formula & space group & system & functional & remark & result \\
\hline
Cd4ZnSSe4 & R3m & neutral Cd vacancy (site 4 of 4), 30-atom cell & r2SCAN meta-GGA & doubtful: the moment doesn't fit the electron count, so bands are partly filled on this k-mesh & net spin magnetization integrated over the cell 1.045 μ_B; maximum local spin moment 0.435 μ_B \\
CeSb & Fm-3m & (001) surface, 12.5 Å film & optPBE-vdW & doubtful: it includes the strain energy of another functional's geometry & surface energy per unit area 0.68 J m-2 \\
Hf3Ir3Co3Al2In & Imm2 & - & SevenNet-0 (machine-learned potential) & - & bulk modulus B$_{0}$ 186 GPa \\
Ni$_{5}$SbGe$_{2}$S$_{8}$ & I$\bar{4}$m2 & well-separated dopants & OFR2 & - & DOS near E$_{F}$ (about ±0.4 eV) 0.701 states/eV per atom \\
SnAu$_{5}$ & R32 & substitutional Na on the Sn site (NaSn), 1-in-4 replacement & r2SCAN meta-GGA & doubtful & DOS near E$_{F}$ (about ±0.4 eV) 0.311 states/eV per atom \\
GaRu$_{3}$Ti$_{2}$(10$\bar{1}$0) surface & P$\bar{3}$m1 & t$_{film}$ = 3.7 Å & HSE06 hybrid DFT & doubtful: it includes the strain energy of another functional's geometry & surface energy per unit area 2.94 J m-2 \\
BeGeSb2 & I-42d & (110) surface, 4.1 Å film & MS-B86bl & doubtful: it includes the strain energy of another functional's geometry & surface energy per unit area 0.56 J m-2 \\
Hf$_2$Ni$_4$ZnIn & - & (10-10) film, about 7 Å thick, with Pd for the outermost Ni & DFT (PBEsol) & - & calculated E$_{g}$ 0.00 eV \\
Pt$_{5}$Co & - & (110) thin film, ~8 Å thick ({100} of the parent cubic lattice), outermost Co replaced by Ir & HSE06 hybrid DFT & doubtful & work function 5.56 eV \\
La$_{2}$MgP$_{2}$(101) surface & P4/mbm & t$_{film}$ = 10.6 Å & r2SCAN meta-GGA & - & mean nearest-neighbour distance 2.789 Å; film thickness (nucleus to nucleus) 9.647 Å; shortest interatomic contact 2.637 Å \\
Mo$_{2}$WNb$_{3}$(100) surface & Cmmm & t$_{film}$ = 4.5 Å & r2SCAN+SOC & - & DOS near E$_{F}$ (about ±0.2 eV) 1.190 states/eV per atom \\
Ac$_{2}$S$_{2}$Te(11$\bar{2}$0) surface & P$\bar{3}$m1 & t$_{film}$ = 4.8 Å & DFT (PBEsol) & - & IP 4.65 eV \\
AgPt$_{4}$La & F$\bar{4}$3m & substitutional Ni on the Pt site (NiPt), 1-in-16 replacement & MS0 & - & DOS near E$_{F}$ (about ±0.4 eV) 0.610 states/eV per atom \\
zinc-blende gallium antimonide & - & - & AM05 & - & calculated occupied-unoccupied gap 0.000 eV \\
Ni$_{2}$CoIrSc$_{4}$ & R$\bar{3}$m & substitutional Ti on the Sc site (TiSc) (8-fold site), 1-in-16 replacement & r2SCAN+SOC & - & DOS near E$_{F}$ (about ±0.4 eV) 0.631 states/eV per atom \\
Al$_{4}$ZnIr$_{5}$(101) surface & P4/mmm & t$_{film}$ = 11.7 Å & HSE06 hybrid DFT & - & calculated E$_{g}$ 0.00 eV \\
Al$_{4}$CuNi$_{5}$(110) surface & P4/mmm & t$_{film}$ = 8.1 Å & optPBE-vdW & - & work function 4.86 eV \\
Ni$_{2}$YGeP & I4mm & substitutional As on the Ge site (AsGe), 1-in-5 replacement & TASK & - & DOS near E$_{F}$ (about ±0.4 eV) 0.434 states/eV per atom \\
Ga8P3As5 & Cm & neutral P vacancy (site 1 of 3), 32-atom cell & TASK & - & calculated occupied-unoccupied gap 0.000 eV \\
GaCuSr$_{2}$ & R3m & - & PET-MAD-S 1.6 (machine-learned potential) & - & elastic modulus C$_{44}$ 13.90 GPa; Hill-averaged Poisson ratio 0.274; aggregate compressional wave velocity V$_{P}$ 3.534 km s⁻¹; polycrystalline transverse sound velocity 1.970 km s⁻¹; θ$_{D}$^el 202.9 K \\
K$_{2}$RbFrBrCl$_{3}$ & Pm & - & DFT (PBEsol) & - & m$_{e}$* 0.39 m0 \\
CuNiPd(110) surface & I4mm & t$_{film}$ = 7.5 Å & EAM (force field) & - & surface energy per unit area 1.62 J m-2 \\
Ga$_{4}$PtRu$_{3}$(10$\bar{1}$0) surface & R$\bar{3}$m & t$_{film}$ = 3.7 Å & vdW-DF2 & - & work function 4.59 eV \\
Al$_{2}$Ga$_{2}$In$_{3}$Sb$_{7}$ & Cm & neutral In vacancy (VIn) (site 2 of 3), calculated in a cell of 42 atoms & PBEsol+D3 & doubtful: the moment doesn't fit the electron count, so bands are partly filled on this k-mesh & net spin magnetization integrated over the cell 0.714 μ_B; maximum local spin moment 0.203 μ_B \\